compound  space group  case  functional  result
Ba2Sc2P2O  I4/mmm  -  DFT-r2SCAN  lowest ω_opt(Γ) (< 0 if imaginary) 56.40 1/cm
CsInBr3  Imm2  (001) in-plane biaxial strain of -1.5%  DFT-PBEsol  lowest ω_opt(Γ) (< 0 if imaginary) 22.86 1/cm; average high-frequency dielectric constant 3.137; polarization-averaged long-wavelength refractive index 1.771
NiAs-type titanium monosulphide  -  -  DFT-r2SCAN  lowest ω_opt(Γ) (< 0 if imaginary) 244.4 1/cm
WMn2Ga  Fm-3m  -  DFT-r2SCAN  lowest ω_opt(Γ) (< 0 if imaginary) 154.1 1/cm
CdSn3Se4  P4/mmm  +1.5% shear strain between [100] and [001]  DFT-r2SCAN  lowest ω_opt(Γ) (< 0 if imaginary) -36.67 1/cm
Ba2SnGe  Amm2  +2.25% (001) biaxial strain, out-of-plane dimension fixed  DFT-r2SCAN  lowest ω_opt(Γ) (< 0 if imaginary) 62.75 1/cm
Zn3NCl2I  Pm  -  MACE-MPA-0+D3(BJ) (machine-learned potential)  lowest ω_opt(Γ) (< 0 if imaginary) 54.81 1/cm
Ni2CuGa3  P-3m1  cell parameters taken from Ni2CuAl3  DFT-HSE06  lowest ω_opt(Γ) (< 0 if imaginary) 88.19 1/cm
CdHg3ZnTe5  R3m  -  PET-OMat-S (machine-learned potential)  lowest ω_opt(Γ) (< 0 if imaginary) 18.64 1/cm; lattice thermal conductivity at 300 K, averaged over x, y and z 1.184 W/m-K; phonon thermal conductivity perpendicular to the c-axis at 300 K 1.284 W/m-K; Tr(κL)/3 at 300 K with zero isotopic mass variance 1.189 W/m-K
In3Ga2Al2P7  I-4m2  cell parameters taken from In3Ga2Al2As7  DFT-PBEsol  lowest ω_opt(Γ) (< 0 if imaginary) 48.04 1/cm
TaWMo2S8  P3m1  -  rVV10  lowest ω_opt(Γ) (< 0 if imaginary) 16.66 1/cm
wurtzite cadmium(II) telluride  -  [0001] axis strained uniaxially by +1%  sX-LDA  lowest ω_opt(Γ) (< 0 if imaginary) 30.58 1/cm
Ca2Zn2OSe2F2  I4/mmm  -  DFT-r2SCAN  lowest ω_opt(Γ) (< 0 if imaginary) -68.17 1/cm; average high-frequency dielectric constant 4.893; polarization-averaged long-wavelength refractive index 2.212
VCu3  Pm-3m  -  rVV10  lowest ω_opt(Γ) (< 0 if imaginary) 156.6 1/cm
Sc2CF2  R-3m  -  vdW-DF2  lowest ω_opt(Γ) (< 0 if imaginary) 155.6 1/cm
TiMoSi2  C2/m  -  DFT-PBEsol  lowest ω_opt(Γ) (< 0 if imaginary) -86.03 1/cm
Cu2InGaS4  I-4  -  DFT-r2SCAN  lowest ω_opt(Γ) (< 0 if imaginary) 75.95 1/cm; lattice thermal conductivity at 300 K, averaged over x, y and z 7.864 W/m-K; phonon thermal conductivity perpendicular to the c-axis at 300 K 7.821 W/m-K; c-axis component of the lattice thermal conductivity tensor at 300 K 7.952 W/m-K; Tr(κL)/3 at 300 K with zero isotopic mass variance 7.898 W/m-K
Sc2SeS  R3m  -  PET-OMat-S (machine-learned potential)  lowest ω_opt(Γ) (< 0 if imaginary) 158.5 1/cm
Be3MgSeTe3  R3m  -2.4% uniaxial strain along [0001]  DFT-HSE06  lowest ω_opt(Γ) (< 0 if imaginary) 37.15 1/cm
AuGaS2  I-42d  -  rev-vdW-DF2  lowest ω_opt(Γ) (< 0 if imaginary) -46.05 1/cm
Cs5K3S2Se2  Cm  [100] axis strained uniaxially by +1.2%  DFT-r2SCAN  lowest ω_opt(Γ) (< 0 if imaginary) 33.34 1/cm; average high-frequency dielectric constant 3.208; polarization-averaged long-wavelength refractive index 1.791
Cs2SrRuO6  Fm-3m  -  DFT-r2SCAN  lowest ω_opt(Γ) (< 0 if imaginary) 84.79 1/cm
Mg3HgTe4  P-43m  -  AM05  lowest ω_opt(Γ) (< 0 if imaginary) 31.39 1/cm
Cs2CdCl2Br2  I4/mmm  -  PET-OMat-S+D3(BJ) (machine-learned potential)  lowest ω_opt(Γ) (< 0 if imaginary) 37.36 1/cm
InGaN2  P3m1  -  DFT-r2SCAN  lowest ω_opt(Γ) (< 0 if imaginary) 107.8 1/cm
In2GaAsSb2  P3m1  +1.5% biaxial strain in the (0001) plane  SG4  lowest ω_opt(Γ) (< 0 if imaginary) 24.78 1/cm
SnGe5C2  R3m  +1.5% (0001) biaxial strain, out-of-plane dimension fixed  DFT-r2SCAN  lowest ω_opt(Γ) (< 0 if imaginary) 52.50 1/cm
PtAuAgZn  P4mm  -  DFT-HSE06  lowest ω_opt(Γ) (< 0 if imaginary) 60.68 1/cm
barium fluorozirconate  Cmme  +3% (001) biaxial strain, out-of-plane dimension fixed  DFT-r2SCAN  lowest ω_opt(Γ) (< 0 if imaginary) 53.92 1/cm
Al4Pt2GaGe  P-6m2  -  DFT-PBEsol  lowest ω_opt(Γ) (< 0 if imaginary) -86.85 1/cm
C15 TaCr2  -  (111) in-plane biaxial strain of +0.75%  DFT-PBEsol  lowest ω_opt(Γ) (< 0 if imaginary) 150.8 1/cm
SrCaAu2Al2  P-3m1  -  DFT-HSE06  lowest ω_opt(Γ) (< 0 if imaginary) 53.42 1/cm